First-principles data

hexagonal Tb2O3, (0001) surface plane, t_film = 17.3 Å; PBEsol; workfunction 3.70 eV; vs measured: Tb2O3 (Ia-3): work function = 2.1 eV (apparent, from Richardson plot, thermionic emission)
TaCrGe, (10-10) film, roughly 12 angstroms thick, using the ordered phase's crystallographic axes, outermost tantalum atoms replaced by tungsten; HISS (remark: doubtful); workfunction 4.62 eV
Ca6AgGa5 in Cmmm, (100) surface plane, t_film = 7.7 Å; BEEF-vdW (remark: doubtful: the cells may differ in a second way, such as a distortion that only some of them made, so their differences needn't come from the stated change); workfunction 3.54 eV
CaCuIn2 in Cmcm, (010) surface plane, t_film = 16.0 Å; vdW-DF3-opt1; workfunction 3.16 eV
BaUTe4 in C2/m, (100) surface, 12.3 Å film; PBEsol; workfunction 3.92 eV
Pd4AgSn in C2/m, (100) surface plane, t_film = 8.4 Å; r2SCAN+D3(BJ); workfunction 4.40 eV
Nb4RhPt3 in P4/mmm, (110) surface, 9.9 Å film; r²SCAN; workfunction 4.36 eV
Al, (10-11) film, ~11 Å thick; optB86b-vdW; workfunction 4.23 eV
AgCuNiSn in Ama2, (010) surface, 4.5 Å film; r²SCAN; workfunction 4.50 eV
RuNi2Cu2 in R-3m, (11-20) surface plane, t_film = 6.4 Å; HSE06 (remark: doubtful); workfunction 4.25 eV
HfIrCuAl in F-43m, (110) surface plane, t_film = 11.0 Å; PBEsol; workfunction 4.20 eV
Zr6C3N2 in C2/m, (110) surface, 4.7 Å film; r2SCAN+D3(BJ); workfunction 2.95 eV
Mg2Zn3Al2 in C2/m, (010) surface plane, t_film = 10.2 Å; PBEsol+D3(BJ); workfunction 4.19 eV
La5ScZn4, (110) film, ~8 Å thick, outermost Zn replaced by Cd; HSE06; workfunction 3.36 eV
Ba2ZnAl in R3m, (11-20) surface plane, t_film = 6.7 Å; r2SCAN+SOC; workfunction 2.61 eV
FeCr2S4 in C2/m, (001) surface plane, t_film = 10.2 Å; r²SCAN (remark: doubtful: the result may have an error that comes from the set-up or the analysis); workfunction 5.14 eV